According to HSE06, a neutral vacancy on the Ni sublattice (next to 4 Al and 8 Pt) in intermetallic Pt4Ni3Al2 (C2/m) (36-site supercell) has a density of electronic states g(E) within roughly 0.4 eV on either side of the Fermi level of 0.331 states/eV per atom, a spin polarisation of the electronic states near the Fermi level of -1.09 %, a cell spin magnetic moment of 10.65 μ_B and a highest spin magnetic moment among all atomic sites of 1.014 μ_B. At the BEEF-vdW level, a neutral vacancy on the Ni sublattice in intermetallic NiAl12 (Im-3) (52-site supercell) shows a density of electronic states g(E) within roughly 0.4 eV on either side of the Fermi level of 0.401 states/eV per atom.